Task: estimate the HSE06 result for KSnO(AsO4) [Pna21].
Answer: E_f -1.65 eV per atom

Q: What does r2SCAN+rVV10 give for a (102) slab of BaCuFSe [P4/nmm, no. 129]?
A: The E_surf is 0.58 J/m2.

Q: What does PBEsol give for MoSc2 [P4/nmm, no. 129] (compare: elements)?
A: The GGA-PBEsol atomic volume is 20.41 Å³ per atom, the PBEsol formation energy is 0.024 eV per atom and the PBEsol max. site moment is 0.00 Bohr magnetons.

Task: estimate the HSE06 result for CEr2I2 [P-3m1, no. 164].
Answer: ρ 6.99 g/cc and E_compound − E_competing phases -11 meV/atom

Q: What does r2SCAN+rVV10 give for BiNi2S [I4/mmm, no. 139]?
A: The bulk elastic modulus is 83 GPa.

Task: estimate the r2SCAN result for B8Si2Y5 [P4/mbm, no. 127].
Answer: E_f -0.75 eV per atom

Task: estimate the r2SCAN result for the Ne interstitial in RuSi2 [Cmce, no. 64] (remark: in a cell of 24 atoms).
Answer: binding energy of a single interstitial Ne atom -5.04 eV and volume occupied by a single inserted Ne atom 11.9 Å3

Task: estimate the r2SCAN+U result for a (011) slab of CaMn4O8 [P-1, no. 2].
Answer: adsorption energy of H2O at a cation site -0.98 eV, adsorption energy of NH3 at a cation site -0.96 eV and E_ads(H2O) − E_ads(NH3) on a metal or metalloid ion -0.02 eV

Task: estimate the r2SCAN result for a (001) slab of N4Ta2Y [Pnma, no. 62].
Answer: vacuum work function 2.99 eV

Task: estimate the r2SCAN result for B2CdO6Ti [R-3, no. 148].
Answer: volume per atom 10.1 Å³ per atom

Q: What does r2SCAN give for the (01-18) surface of Sc8ZrN6 [R-3]?
A: The E_surf is 2.23 J/m2.

Task: estimate the HSE06+D3 result for S4Te2Zr3 [P-3m1, no. 164].
Answer: total magnetic moment per atom 0.00 Bohr magnetons per atom

Task: estimate the r2SCAN result for a (111) slab of CoFe5Ga2 [P-4m2, no. 115].
Answer: E_surf 2.10 J/m2

Task: estimate the r2SCAN, against HSE06's band edges result for the H interstitial in chalcopyrite GeSb2Zn.
Answer: donor ionisation energy (EC − ED) 0.17 eV, deepest defect transition level, from the nearer of the VBM and CBM 0.17 eV, acceptor ionization energy ΔEA from the valence band edge 0.34 eV and E_f(H_i⁺, EF = E_VBM) 1.57 eV

Q: What does r2SCAN give for ThPd2Ge2 [I4/mmm]?
A: The E_f is -0.84 eV per atom.

Task: estimate the r2SCAN+rVV10 result for Bi3AsTe2 [C2/c].
Answer: E_f -0.05 eV per atom

Q: What does r2SCAN give for AlN2Ti3 MAX phase (no spin)?
A: The volume per atom is 11.8 Å³ per atom.

Task: estimate the r2SCAN result for Gd7Sc8RhO16 [C2/m].
Answer: computed energy band gap 0.00 eV

Task: estimate the r2SCAN result for a (103) slab of InRu2V [P4/mmm, no. 123].
Answer: vacuum work function 4.42 eV

Task: estimate the r2SCAN result for AgInS4Zn2 [I-4, no. 82].
Answer: volume per atom 21.8 Å³ per atom

Q: What does r2SCAN+rVV10 give for BiO2Sm2 [I4/mmm, no. 139]?
A: The smallest principal plasma frequency is 0.25 eV, the largest plasma energy ħω_p along any direction is 5.61 eV, the a-axis plasma frequency is 5.61 eV, the b-axis plasma frequency is 5.61 eV, the ħω_p,c is 0.25 eV and the root mean square Fermi velocity is 11.61 10⁵ m/s.

Q: What does r2SCAN give for a (30-32) slab of ErPdSn [P-62m, no. 189]?
A: The E_surf is 1.19 J/m2.

Task: estimate the r2SCAN result for TlSe-type InTe2Tl.
Answer: ΔE for the lowest-energy site swap of two unlike atoms 1.32 eV

Q: What does r2SCAN, with faces that a learned potential relaxed and DFT didn't give for Au2Na3Sn [Fmm2, no. 42]?
A: The formation energy of a 5 nm nanoparticle from MLIP-relaxed slabs (no DFT relaxation) is -0.245 eV per atom.